Simulation summary

Q: What does optB88-vdW//rev-vdW-DF2 give for OH(ads) on Rh(211) with an initial EtCp coverage of 1.7 per nm² (1.78 nm² of surface per periodic cell) (remark: the same calculation in rev-vdW-DF2 missed its lab check on clean surfaces)?
A: The formation energy referenced to gas-phase H2O and H2 is -0.62 eV.